Calculated properties

DFT-r2SCAN predicts that a neutral nitrogen vacancy (V_N) in Sr2Ca2In2N (space group No. 141) has a change in total supercell magnetisation on introducing a vacancy of 0.00 μ_B.

DFT-r2SCAN predicts that a neutral selenium vacancy (V_Se) in ZnAlAsSe (space group No. 160) has a change in total supercell magnetisation on introducing a vacancy of 0.00 μ_B.

r2SCAN+U gives a neutral oxygen vacancy (V_O) in CrGeSbO6 (space group No. 102) a change in total supercell magnetisation on introducing a vacancy of 0.00 μ_B.

DFT-r2SCAN gives a neutral nitrogen vacancy (V_N) in Hf2GeN (space group No. 194) a change in total supercell magnetisation on introducing a vacancy of 0.00 μ_B.

DFT-r2SCAN gives a neutral nickel vacancy (V_Ni) in NaLaNi (space group No. 164) a change in total supercell magnetisation on introducing a vacancy of 0.02 μ_B.

r2SCAN+rVV10 gives a neutral indium vacancy (V_In) in ScIn3S6 (space group No. 141) a change in total supercell magnetisation on introducing a vacancy of 0.99 μ_B.

r2SCAN+rVV10 predicts that a neutral silver vacancy (V_Ag) in K2Ag2SnSe4 (space group No. 13) has a change in total supercell magnetisation on introducing a vacancy of 0.00 μ_B.

DFT-r2SCAN gives a neutral oxygen vacancy (V_O) in Ba2CaTeO6 (space group No. 225) a change in total supercell magnetisation on introducing a vacancy of 0.00 μ_B.

DFT-r2SCAN gives a neutral carbon vacancy (V_C) in TiTa3C4 (space group No. 221) a change in total supercell magnetisation on introducing a vacancy of 0.00 μ_B.

DFT-r2SCAN gives a neutral niobium vacancy (V_Nb) in Sr2YNbO6 (space group No. 14) a change in total supercell magnetisation on introducing a vacancy of 1 μ_B.

DFT-r2SCAN gives a neutral calcium vacancy (V_Ca) in Ca5Sb2Te2 (space group No. 12) a change in total supercell magnetisation on introducing a vacancy of 1.99 μ_B.

r2SCAN+U predicts that a neutral oxygen vacancy (Vac_O) in Sr2VO3 (space group No. 164) has a change in total supercell magnetisation on introducing a vacancy of 0.00 μ_B.

DFT-PBEsol gives a neutral N vacancy in ScZr2N (space group P63/mmc) a change in total supercell magnetisation on introducing a vacancy of 0.00 μ_B.

DFT-PBEsol predicts that a neutral Sc vacancy in ScHf6N (space group C2/c) has a change in total supercell magnetisation on introducing a vacancy of 0.00 μ_B.

DFT-r2SCAN predicts that a neutral Cu vacancy in Ba2PdCu (space group Pmmn) has a change in total supercell magnetisation on introducing a vacancy of 0.00 μ_B.

r2SCAN+rVV10 predicts that a neutral Ag vacancy in Ag3InGa2Se6 (space group I-4) has a change in total supercell magnetisation on introducing a vacancy of 0.00 μ_B.

DFT-r2SCAN gives a neutral lead vacancy (V_Pb) in Rb2Pb2O3 (space group No. 199) (remark: unsure) a change in total supercell magnetisation on introducing a vacancy of 0.00 μ_B.

DFT-r2SCAN predicts that a neutral nitrogen vacancy (V_N) in YHf5N4 (space group No. 12) has a change in total supercell magnetisation on introducing a vacancy of 0.00 μ_B.

DFT-r2SCAN gives a neutral oxygen vacancy (V_O) in CuTaO3 (space group No. 12) a change in total supercell magnetisation on introducing a vacancy of 0.00 μ_B.

DFT-r2SCAN gives a neutral oxygen vacancy (V_O) in sodalite-type Ca4Al6O13 a change in total supercell magnetisation on introducing a vacancy of 0.00 μ_B.

r2SCAN+rVV10 predicts that a neutral Ti vacancy in Ti8O13 (space group R-3) has a change in total supercell magnetisation on introducing a vacancy of 0.00 μ_B.

DFT-r2SCAN predicts that a neutral Pd vacancy in MoPdSi (space group Pnma) has a change in total supercell magnetisation on introducing a vacancy of 0.02 μ_B.

r2SCAN+rVV10 predicts that a neutral tellurium vacancy (V_Te) in LaBi3Te6 (space group No. 11) has a change in total supercell magnetisation on introducing a vacancy of 0.00 μ_B.

DFT-r2SCAN predicts that a neutral O vacancy in In3AlO6 (space group R-3) has a change in total supercell magnetisation on introducing a vacancy of 0.00 μ_B.